{"compound": "hydrogen–tantalum neutral-atom pair in isolation", "system": "lowest electronic state found, spin-unrestricted", "method": "scalar-relativistic CCSD(T)", "remark": "unlike r2SCAN's", "2M_S at R = 1.4 Å": 2}
{"compound": "amorphous InGaZnO4 of low density (5.24 g/cm³)", "system": "O atom (bonded to 2 Ga and 2 Zn; to 2 Ga and 1 Zn without the defect; 2.51 Å from the defect) at an O vacancy holding one H (charge -1; as H on metal; the missing O was bonded to 1 In, 1 Ga and 1 Zn; nearest metals In at 1.5 Å, Ga at 1.7 Å, Zn at 1.9 Å, Zn at 3.4 Å and Zn at 3.4 Å)", "method": "HSE06 on r²SCAN geometries", "remark": "such values missed their lab check; a learned potential made the glass; metals trap two of the electrons, and in HSE06 such forms are almost never as stable as charge +1", "C_Q(¹⁷O) [MHz]": 4.94}
{"compound": "gaseous HfF4(NH3)⁺", "system": "doublet, in loosely held pieces, cation of: amminetetrafluorohafnium", "method": "ωB97X-D3(BJ)", "Hf-F distance (min.) [Å]": 1.883, "internuclear separation R(Hf–N) [Å]": 4.579}
{"compound": "gas-phase formation of BCl₂OCH(CH₃)₂ and HCl from BCl₃ and CH₃CH(CH₃)OH by protonolysis", "method": "ωB97M-V//ωB97X-D3(BJ)", "remark": "this method missed its lab check on activation energies", "activation enthalpy at 298 K relative to the separated reactants on the singlet surface [kJ/mol]": 12.8}
{"compound": "Si₀.₂₅Ge₀.₇₅(001)-(2×1) with H background coverage around the reaction site, fully strained to Si (−3.0%)", "system": "reaction Si2H6(g) → SiH3* + SiH3* (dissociative adsorption) at the two atoms of one dimer (bare Si and bare Si), 2.36 nm² cell", "method": "transition-state theory on rev-vdW-DF2//r²SCAN+rVV10", "remark": "r2SCAN+rVV10 missed its lab check on barriers; one random arrangement of the alloy", "log10 of the reaction rate per free site in s⁻¹ from the gas at 1 Torr and 300 °C": 0.8, "log10 of the reaction rate per free site in s⁻¹ from the gas at 1 Torr and 400 °C": 0.9, "log10 of the reaction rate per free site in s⁻¹ from the gas at 1 Torr and 500 °C": 1.0, "base-10 logarithm of the rate constant (s⁻¹) at 300 °C, with the adsorbed state as the initial state": 8.0, "base-10 logarithm of the rate constant (s⁻¹) at 400 °C, with the adsorbed state as the initial state": 8.6, "base-10 logarithm of the rate constant (s⁻¹) at 500 °C, with the adsorbed state as the initial state": 9.0}
{"compound": "lithium–arsenic neutral-atom pair in isolation", "system": "lowest electronic state found, head-on collision, by centre-of-mass energy", "method": "scalar-relativistic ωB97M-V", "remark": "not checked against measurements", "classical turning point at 1 eV [Å]": 1.674, "classical turning point at 3 eV [Å]": 1.516, "classical turning point at 10 eV [Å]": 1.199, "classical turning point at 30 eV [Å]": 0.913, "classical turning point at 100 eV [Å]": 0.659, "classical turning point at 300 eV [Å]": 0.458}
{"compound": "second intermediate in the aqueous cleavage of the Si-O bond of Si(OH)3-OSiH3 (a cluster model of SiO2) by NH2OH (by its O)", "system": "3 further explicit waters, etchant at 1 mol/L, associative path; at this point: adduct", "method": "B3LYP-D4/C-PCM", "distance between the central Si and the leaving O [Å]": 1.900}
{"compound": "homogeneous gas reaction of WOF₄ with CO yielding WF₄ and CO₂ by transfer of an oxygen atom", "method": "PW6B95-D3(BJ)//ωB97X-D3(BJ)", "remark": "the same calculation in ωB97M-V missed its lab check on activation energies; part of the path wasn't followed, so the barrier may be higher; a far lower saddle may exist", "Δ‡H at 298 K referenced to the separated reactants (singlet reaction path) [kJ/mol]": 156.0}
{"compound": "a-InGaZnO (In:Ga:Zn = 2:1:1)", "system": "O atom (bonded to 1 In, 1 Ga and 1 Zn; 3.70 Å from the defect) at an O vacancy (charge 0; the missing O was bonded to 1 In, 1 Ga and 1 Zn; nearest metals Ga at 1.4 Å, In at 1.8 Å, Zn at 2.0 Å, In at 3.6 Å and In at 3.8 Å)", "method": "DFT (r2SCAN)", "remark": "such values missed their lab check; a learned potential made the glass", "C_Q(¹⁷O) [MHz]": 4.11, "quadrupolar asymmetry parameter ηQ": 0.47}
{"compound": "reaction Al(CH3)3* → Al(CH3)2* + CH3* on Al/Ni-terminated NiAl(110) precovered with 3.7 (Cp) per nm²", "system": "1.64 nm² cell", "method": "r²SCAN+rVV10//rev-vdW-DF2", "remark": "the same calculation in rev-vdW-DF2 missed its lab check on clean surfaces' barriers; the barrier may be too high, as the path starts above the reactants' lowest state; the saddle has no imaginary mode on a rigid slab; the saddle is mainly another motion than the bond's breaking", "energy of the activated complex relative to the reactant in the gas phase [eV]": 0.57}
{"compound": "rutile TiO2 with 2 Sc for Ti and 1 O vacancy in 8 formula units", "system": "lowest arrangement found, (110) film at +2% biaxial strain, space group Imm2, the ideal rutile cell's axes a ≤ b", "method": "DFT (LDA)", "remark": "the same calculation in r2SCAN+rVV10 missed its lab check; functionals disagree on whether it's polar; for one orientation of the dopants; r2SCAN+rVV10 missed a lab check of how strain shifts anatase's soft mode; undoped rutile TiO2 comes out much too soft", "frequency of the a-polarised soft phonon [cm⁻¹]": 119, "wavenumber of the soft transverse optical phonon polarised along b [cm⁻¹]": 119, "soft-mode frequency (E ∥ c) [cm⁻¹]": 205, "soft-mode fraction of the ionic dielectric tensor component ε_ion,aa": 0.60, "soft-mode share of the b-axis lattice permittivity": 0.60, "soft-mode fraction of the ionic dielectric constant along c": 0.21}
{"compound": "dissociation of adsorbed HI into H* and I* on Rh(111) at an I precoverage of 6.0 nm⁻²", "system": "1.01 nm² cell", "method": "harmonic transition-state theory on RPBE//rev-vdW-DF2", "remark": "the saddle is mainly another motion than the bond's breaking", "log10 kb (s⁻¹ per site, unit coverages) at 300 °C": 4.2}
{"compound": "bare Cu(111)", "system": "reaction C2H3O2* + H2 → AcOH + H* at a full inhibitor layer of acetic acid (bound by AcOH → C2H3O2* + ½ H2; 6.7 per nm²), 1.48 nm² cell", "method": "r²SCAN+rVV10", "remark": "this method missed its lab check on layers' densities and losses; other bonds change too", "reaction energy to the adsorbed products, relative to the separated reactants [eV]": 0.13, "reaction energy including product desorption, relative to the separated reactants [eV]": 0.86, "E_des of the gaseous product [eV]": 0.73}
{"compound": "gaseous CHF2I", "system": "name: difluoroiodomethane", "method": "binary-encounter-Bethe (BEB) theory on Hartree-Fock orbitals with an ωB97M-V threshold", "remark": "not checked against measurements", "total electron ionization cross section at 12 eV [Å²]": 0.735, "total electron ionization cross section at 15 eV [Å²]": 1.91, "total electron ionization cross section at 20 eV [Å²]": 3.53, "total electron ionization cross section at 30 eV [Å²]": 5.98, "total electron ionization cross section at 50 eV [Å²]": 8.05, "total electron ionization cross section at 70 eV [Å²]": 8.53}
{"compound": "AlN (aluminium nitride)", "system": "Sb substituting for Al (Sb_Al), neutral, 1e20 defects/cm³", "method": "r²SCAN + T-matrix and Boltzmann transport", "remark": "this method missed its lab check", "⟨τph-def⁻¹⟩ at 2 THz [ns⁻¹]": 18, "⟨τph-def⁻¹⟩ at 3 THz [ns⁻¹]": 360, "⟨τph-def⁻¹⟩ at 4 THz [ns⁻¹]": 190, "⟨τph-def⁻¹⟩ at 6 THz [ns⁻¹]": 100, "⟨τph-def⁻¹⟩ at 8 THz [ns⁻¹]": 120, "⟨τph-def⁻¹⟩ at 12 THz [ns⁻¹]": 130}
{"compound": "ligand substitution [Cu(H₂O)₆]²⁺ + CHO₂⁻ ⇄ [Cu(CHO₂)(H₂O)₅]⁺ + H₂O in aqueous medium", "system": "ligand, in any protonation state: formate", "method": "ωB97M-V/SMD//B3LYP-D4 with 12 explicit outer waters", "remark": "this method missed its lab check; the method's mean absolute error on like measurements is 1.8 log units", "base-10 logarithm of the binding constant K at 25 °C": 2.8, "standard Gibbs energy of reaction (ΔrG°) at 25 °C [kJ/mol]": -16.0}